formula; space group; case; theory; remark; result
cubic RuV7; Im-3m, #229; point defect Vac_{V}^0 (next to 8 V), 32-atom supercell, Ru-rich conditions; DFT-r2SCAN; -; ΔEf 2.41 eV
infinite-layer CuO2Sr; P4/mmm, #123; point defect Mo_{Sr}, 1/8 substitution; DFT-HSE06; -; "electronic DOS in a window of about ±0.4 eV centered on the Fermi energy 0.114 states/eV per atom; spin polarization near the Fermi level 0.66 %"
orthorhombic In2IrLa(001) slab; Cmcm, #63; 16.3 Å thick film; DFT-HSE06; -; calculated bandgap energy 0.00 eV
orthorhombic BiNO4; Aem2, #39; ultrathin sheet, 2-layer; HISS+SOC; -; calculated bandgap energy 4.27 eV
MoCr3Rh4; I4/mmm; (100) surface, 7.5 Å film; DFT-PBEsol; "not the ground state; doubtful: the run may have ended in a false, metastable or unconverged electronic or spin state"; spin polarization near the Fermi level 2.88 %
monoclinic GaGe4Ni2Sc4; C2/m, #12; -; DFT-PBEsol; without LO-TO splitting; highest optical phonon frequency at Γ 284 cm⁻¹
hexagonal PtRu4; P6_3/mmc, #194; point defect Pd_{Pt}, 12.5% Pd doping; DFT-r2SCAN; -; "a 2.715 Å; c lattice constant 21.69 Å; mean dopant–neighbour distance over the 12 closest atoms 2.741 Å; volume change per atom -0.100 %"
6R-S2Ta; R3m, #160; -; TM; -; electronic DOS in a window of about ±0.4 eV centered on the Fermi energy 0.519 states/eV per atom
rhombohedral CeOPZn; R-3m, #166; -; GAM; -; "electronic DOS in a window of about ±0.4 eV centered on the Fermi energy 1.591 states/eV per atom; spin polarization near the Fermi level 98.42 %; highest spin moment of any atom 1.013 μ_B"
HfSSe; -; ultrathin sheet; HISS+SOC; -; conduction band minimum below the vacuum level 4.95 eV
LaTa2Fe3; P4/mmm; -; DFT-PBEsol; -; bulk elastic modulus 167 GPa
tetragonal Au3Ga4La2Mg; P-4m2, #115; point defect C_{i}^0, 30-site supercell, all Δμ = 0 relative to the elemental phases; r²SCAN+SOC; doubtful: it includes the strain energy of another functional's geometry; ΔEf 1.79 eV
trigonal ordered Zr0.5Ti0.5SeTe; P3m1, #156; point defect V_{Zr}^0, 24-site supercell, all Δμ = 0 relative to the elemental phases; DFT (LDA); doubtful: it includes the strain energy of another functional's geometry; ΔEf 5.13 eV
cubic AgBiSn; F-43m, #216; -; DFT-PBEsol; -; bulk elastic modulus 65 GPa
tetragonal AlGa3La(100) slab; I4mm, #107; 4.5 Å thick film; DFT-r2SCAN; doubtful; electronic DOS in a window of about ±0.2 eV centered on the Fermi energy 0.705 states/eV per atom
tetragonal IrNiTaZn(100) slab; I-4m2, #119; 7.8 Å thick film; DFT (LDA); doubtful: it includes the strain energy of another functional's geometry; specific surface energy 2.74 J/m²
monoclinic C7Hf4Nb3; C2/m, #12; -; LDA+SOC; -; electronic DOS in a window of about ±0.4 eV centered on the Fermi energy 0.288 states/eV per atom
tetragonal CaGe2Pd4; P4_2/mnm, #136; -; DFT-PBEsol; -; bulk elastic modulus 137 GPa
monoclinic Ag2Cu7(100) slab; C2/m, #12; 20.8 Å thick film; MACE-MPA-0 (machine-learned potential); -; specific surface energy 1.16 J/m²
trigonal AlAuLu; P31m, #157; point defect Ga_{Al}, 1/9 substitution; DFT-HSE06; -; electronic DOS in a window of about ±0.4 eV centered on the Fermi energy 0.393 states/eV per atom
alpha′-CoFe; -; -; PBEsol+DMFT; -; "max. long-lived d moment (PM state) 2.319 μ_B; largest equal-time local magnetic moment of any d shell 2.621 μ_B"
triclinic ordered Ag2ZnSn0.5Si0.5O4; P1, #1; -; DFT-HSE06; -; average distance from Sn to its 4 nearest neighbors 1.951 Å
Rb2CaMgSb2; P-4m2; neutral Rb-on-Ca antisite, 24-atom cell; DFT-HSE06; -; "calculated maximum gap around the Fermi energy 1.099 eV; calculated E_gap (HOMO-LUMO) 0.000 eV; net spin magnetic moment per cell 1 μ_B; highest spin moment of any atom 0.154 μ_B"
Hf3SiO8; P-43m; neutral O vacancy (4-fold site), 48-atom cell, from the pure elements; DFT-r2SCAN; -; ΔEf 6.44 eV